Relaxed structures from a DFT study of CH2CCH adsorbed on Pt(111)

They can include metastable forms and reference structures, such as a clean host or a free molecule. Learned potentials proposed many of the starting structures, and made any amorphous part.

A slab (C3H3Pt76), relaxed in rev-vdW-DF2 with the first 38 atoms held:
82
Lattice="12.1874 0 0 -6.0937 10.5546 0 0 0 25" pbc="T T F"
Pt 0 0 6
Pt 4.811 0.555 6
Pt 9.622 1.111 6
Pt 2.245 1.667 6
Pt 7.056 2.222 6
Pt -0.321 2.777 6
Pt 4.49 3.333 6
Pt 9.301 3.889 6
Pt 1.924 4.444 6
Pt 6.735 5 6
Pt -0.641 5.555 6
Pt 4.169 6.111 6
Pt -3.207 6.666 6
Pt 1.604 7.222 6
Pt 6.414 7.777 6
Pt -0.962 8.333 6
Pt 3.849 8.888 6
Pt -3.528 9.444 6
Pt 1.283 9.999 6
Pt 3.207 0.37 8.283
Pt 8.018 0.926 8.283
Pt 0.641 1.481 8.283
Pt 5.452 2.037 8.283
Pt 10.263 2.592 8.283
Pt 2.886 3.148 8.283
Pt 7.697 3.703 8.283
Pt 0.321 4.259 8.283
Pt 5.132 4.814 8.283
Pt -2.245 5.37 8.283
Pt 2.566 5.925 8.283
Pt 7.377 6.481 8.283
Pt 0 7.036 8.283
Pt 4.811 7.592 8.283
Pt -2.566 8.147 8.283
Pt 2.245 8.703 8.283
Pt -5.132 9.258 8.283
Pt -0.321 9.814 8.283
Pt 4.49 10.369 8.283
Pt 1.596 0.186 10.536
Pt 11.203 1.299 10.528
Pt 1.267 2.963 10.531
Pt -1.308 4.086 10.539
Pt 3.521 4.62 10.522
Pt 8.338 5.195 10.542
Pt 0.95 5.739 10.534
Pt 5.773 6.285 10.536
Pt 3.203 7.402 10.533
Pt -4.167 7.966 10.539
Pt 5.447 9.071 10.53
Pt 6.416 0.738 10.569
Pt 3.841 1.829 10.559
Pt 8.619 2.408 10.588
Pt 6.098 3.494 10.578
Pt -1.592 6.897 10.592
Pt 0.633 8.523 10.569
Pt -1.912 9.633 10.581
Pt 2.872 10.177 10.556
Pt 12.179 0.01 12.83
Pt 9.657 1.124 12.839
Pt 2.175 1.707 12.837
Pt -0.349 2.796 12.829
Pt 4.439 3.415 12.82
Pt 9.275 3.89 12.848
Pt 1.896 4.452 12.837
Pt 6.73 5.015 12.837
Pt -0.653 5.552 12.836
Pt 4.173 6.121 12.829
Pt -3.224 6.667 12.845
Pt 1.616 7.189 12.813
Pt 6.415 7.787 12.828
Pt 3.892 8.872 12.835
Pt -3.566 9.458 12.824
Pt 4.703 0.654 12.879
Pt 1.4 9.964 12.87
Pt 7.06 2.192 13.037
Pt -0.997 8.296 13.014
C 0.093 10.295 14.346
C 6.021 1.141 14.458
C -0.531 9.108 14.923
H 5.676 1.662 15.358
H 0.162 8.398 15.39
H -1.445 9.279 15.507

A slab (C3H3Pt76), relaxed in rev-vdW-DF2 with the first 38 atoms held:
82
Lattice="12.1874 0 0 -6.0937 10.5546 0 0 0 25" pbc="T T F"
Pt 0 0 6
Pt 4.811 0.555 6
Pt 9.622 1.111 6
Pt 2.245 1.667 6
Pt 7.056 2.222 6
Pt -0.321 2.777 6
Pt 4.49 3.333 6
Pt 9.301 3.889 6
Pt 1.924 4.444 6
Pt 6.735 5 6
Pt -0.641 5.555 6
Pt 4.169 6.111 6
Pt -3.207 6.666 6
Pt 1.604 7.222 6
Pt 6.414 7.777 6
Pt -0.962 8.333 6
Pt 3.849 8.888 6
Pt -3.528 9.444 6
Pt 1.283 9.999 6
Pt 3.207 0.37 8.283
Pt 8.018 0.926 8.283
Pt 0.641 1.481 8.283
Pt 5.452 2.037 8.283
Pt 10.263 2.592 8.283
Pt 2.886 3.148 8.283
Pt 7.697 3.703 8.283
Pt 0.321 4.259 8.283
Pt 5.132 4.814 8.283
Pt -2.245 5.37 8.283
Pt 2.566 5.925 8.283
Pt 7.377 6.481 8.283
Pt 0 7.036 8.283
Pt 4.811 7.592 8.283
Pt -2.566 8.147 8.283
Pt 2.245 8.703 8.283
Pt -5.132 9.258 8.283
Pt -0.321 9.814 8.283
Pt 4.49 10.369 8.283
Pt 6.42 0.74 10.539
Pt 3.847 1.851 10.533
Pt 1.29 2.969 10.535
Pt 6.115 3.508 10.538
Pt -1.278 4.079 10.534
Pt 3.541 4.638 10.532
Pt 8.348 5.176 10.536
Pt 0.974 5.753 10.535
Pt 5.783 6.297 10.539
Pt -1.604 6.86 10.535
Pt -4.174 7.968 10.538
Pt 0.645 8.526 10.539
Pt -1.94 9.637 10.539
Pt 1.569 0.189 10.581
Pt 11.227 1.293 10.57
Pt 8.689 2.379 10.579
Pt 3.228 7.438 10.568
Pt 5.452 9.085 10.577
Pt 2.901 10.189 10.577
Pt 4.82 0.58 12.829
Pt 2.276 1.699 12.838
Pt 7.089 2.232 12.84
Pt -0.279 2.865 12.815
Pt 4.515 3.345 12.825
Pt 9.317 3.93 12.84
Pt 1.949 4.471 12.83
Pt 6.754 5.005 12.832
Pt -0.634 5.598 12.828
Pt 4.19 6.097 12.831
Pt -3.197 6.691 12.83
Pt 1.599 7.23 12.832
Pt 6.438 7.78 12.826
Pt -0.966 8.358 12.827
Pt -3.534 9.472 12.839
Pt 1.274 10.019 12.827
Pt 3.824 8.816 12.947
Pt 0.025 0.068 12.976
Pt 9.658 1.171 12.976
C 10.807 0.323 14.474
C 4.16 9.592 14.776
H 11.102 1.014 15.279
C 3.914 9.02 15.971
H 3.482 8.025 16.065
H 4.145 9.567 16.89

A slab (C3H3Pt76), relaxed in rev-vdW-DF2 with the first 38 atoms held:
82
Lattice="12.1874 0 0 -6.0937 10.5546 0 0 0 25" pbc="T T F"
Pt 0 0 6
Pt 4.811 0.555 6
Pt 9.622 1.111 6
Pt 2.245 1.667 6
Pt 7.056 2.222 6
Pt -0.321 2.777 6
Pt 4.49 3.333 6
Pt 9.301 3.889 6
Pt 1.924 4.444 6
Pt 6.735 5 6
Pt -0.641 5.555 6
Pt 4.169 6.111 6
Pt -3.207 6.666 6
Pt 1.604 7.222 6
Pt 6.414 7.777 6
Pt -0.962 8.333 6
Pt 3.849 8.888 6
Pt -3.528 9.444 6
Pt 1.283 9.999 6
Pt 3.207 0.37 8.283
Pt 8.018 0.926 8.283
Pt 0.641 1.481 8.283
Pt 5.452 2.037 8.283
Pt 10.263 2.592 8.283
Pt 2.886 3.148 8.283
Pt 7.697 3.703 8.283
Pt 0.321 4.259 8.283
Pt 5.132 4.814 8.283
Pt -2.245 5.37 8.283
Pt 2.566 5.925 8.283
Pt 7.377 6.481 8.283
Pt 0 7.036 8.283
Pt 4.811 7.592 8.283
Pt -2.566 8.147 8.283
Pt 2.245 8.703 8.283
Pt -5.132 9.258 8.283
Pt -0.321 9.814 8.283
Pt 4.49 10.369 8.283
Pt 1.624 0.184 10.529
Pt 6.419 0.749 10.524
Pt 11.24 1.305 10.523
Pt 3.855 1.856 10.527
Pt 8.674 2.422 10.534
Pt 1.293 2.972 10.534
Pt 6.103 3.534 10.531
Pt 3.538 4.648 10.526
Pt 8.356 5.2 10.536
Pt 5.773 6.311 10.537
Pt -4.154 7.967 10.541
Pt 5.456 9.071 10.534
Pt 2.906 10.19 10.521
Pt -1.264 4.106 10.557
Pt 0.966 5.764 10.58
Pt -1.575 6.868 10.601
Pt 3.165 7.413 10.625
Pt 0.649 8.513 10.588
Pt -1.893 9.602 10.597
Pt 0.031 0.024 12.827
Pt 4.826 0.67 12.828
Pt 9.66 1.141 12.826
Pt 2.27 1.684 12.837
Pt 7.08 2.275 12.826
Pt -0.295 2.739 12.828
Pt 4.528 3.381 12.829
Pt 9.306 3.899 12.834
Pt 1.998 4.417 12.802
Pt 6.77 5.028 12.831
Pt 4.244 6.127 12.847
Pt -3.208 6.689 12.83
Pt 6.441 7.81 12.843
Pt 3.918 8.94 12.846
Pt -3.553 9.495 12.846
Pt 1.352 10.103 12.771
Pt -0.641 5.428 12.899
Pt -1.016 8.503 12.981
Pt 1.741 7.286 13.052
C 0.348 6.208 14.434
C 0.222 7.585 14.454
C -0.45 8.653 15.076
H 0.048 9.611 15.24
H 0.733 5.614 15.269
H -1.27 8.412 15.76
